First-principles data

Compound; Space group; System; Method; Remark; Result
the reaction CH2C(CH2)O* → CH2C(CH)O* + H* on Ru(10-15); -; -; harmonic transition-state theory on rev-vdW-DF2; this method missed its lab check on barriers; "log10 of the forward rate constant in s⁻¹ (200 °C) 7.8; log10 of the forward rate constant in s⁻¹ (300 °C) 8.7; log10 of the forward rate constant in s⁻¹ (400 °C) 9.4; log10 of the backward rate constant in s⁻¹ (300 °C, per site at unit coverages) 5.4"
diamond cubic Si; Fd-3m; interstitial Li, in the lowest form on its migration path; hybrid DFT (HSE06); the same calculation in r2SCAN missed its lab check; isotropic principal value of the elastic dipole (positive if it expands the crystal) (charge +1, Fermi level at the valence band top) 3.8 eV
native oxide of tungsten, modeled as amorphous WO₃ with 4.1 OH per nm²; -; "reaction [C2H3O2]* + MoO2Cl2 → Cl* + [C2H3O2]MoO2Cl at a full inhibitor layer of acetic acid (bound by AcOH + OH* → C2H3O2* + H2O; 3.4 per nm²), 1.46 nm² surface unit cell"; optB88-vdW//r2SCAN+rVV10; "not checked against measurements; one patch of a glass that a learned potential made"; "transition-state energy (relative to the separated reactants) 1.18 eV; activation barrier (from the adsorbed state) 2.17 eV; reaction energy (from the separated reactants to the adsorbed products) -0.24 eV; reaction energy (from the separated reactants to the separated products) 0.27 eV"
(111)-oriented CoSi₂ with a bare surface ending in the atomic planes Si, Co, Si; -; "Cl atom (bonded to Ti; Cl-Ti 2.22 Å) of intact adsorbed TiCl4, surface concentration Γ = 0.91 nm⁻²"; r2SCAN ΔSCF on r2SCAN+rVV10 geometries; "not checked against measurements; at best metastable, as a reacted form is lower"; "core-level Cl 2p3/2 binding-energy shift (relative to Cl bonded to Ti in gaseous TiCl4, after adding the adsorbate-free surface's work function) -2.59 eV; initial-state part of the Cl 2p3/2 shift (relative to Cl bonded to Ti in gaseous TiCl4, after adding the adsorbate-free surface's work function) -0.33 eV; final-state (screening) part of the Cl 2p3/2 shift (relative to Cl bonded to Ti in gaseous TiCl4, after adding the adsorbate-free surface's work function) -2.26 eV"
α-AlF₃(112̄0); -; reaction Al(py)* + 3 F* → Al vacancy + AlF3(py)(g) (py = pyridine) at a top Al atom (originally bonded to 5 F), surface unit cell of 1.39 nm²; ωB97M-V//r2SCAN+rVV10; not checked against measurements; desorption energy of the etch product 4.18 eV
2H-AlN; -; Asᵢ defect, q = -1, n_def = 1 × 10²⁰ cm⁻³, no scattering by free carriers; PBEsol (partly with r2SCAN force constants) + T-matrix and Boltzmann transport; "the same calculation in r2SCAN missed its lab check on dopants that give free carriers; the defect's scattering is probably a little low; rough, as an atom is too loosely held to be harmonic"; "mean phonon-defect scattering rate from the force-constant change alone (2 THz) 88 ns⁻¹; mean phonon-defect scattering rate from the force-constant change alone (3 THz) 100 ns⁻¹; mean phonon-defect scattering rate from the force-constant change alone (4 THz) 75 ns⁻¹; mean phonon-defect scattering rate from the force-constant change alone (6 THz) 190 ns⁻¹; mean phonon-defect scattering rate from the force-constant change alone (8 THz) 200 ns⁻¹; mean phonon-defect scattering rate from the force-constant change alone (12 THz) 190 ns⁻¹"
neutral complex [Ba(HPO₄)(H₂O)₇] in water; -; "square antiprismatic, singlet, ligand bound by 1 phosphoryl O, protonated at phosphoryl O; ligand, in any protonation state: phosphate"; B3LYP-D4/C-PCM with 12 explicit outer waters; -; "mean bond length from Ba to the ligand's phosphoryl O 2.789 Å; mean bond length from Ba to water 2.870 Å; number of hydrogen bonds donated to the outer waters 10; number of hydrogen bonds accepted from the outer waters 9"
amorphous In-Ga-Zn-O (In:Ga:Zn = 1:3:2); -; "O atom (bonded to 2 In and 1 Ga; 2.72 Å from the defect) at interstitial H (charge +1; as a hydroxyl; nearest metals Ga at 2.5 Å, In at 2.6 Å, Zn at 2.7 Å, Ga at 2.9 Å and Ga at 3.3 Å)"; DFT (r2SCAN); "such values missed their lab check; a learned potential made the glass"; "quadrupole coupling C_Q of ¹⁷O 5.55 MHz; field-gradient asymmetry η 0.46"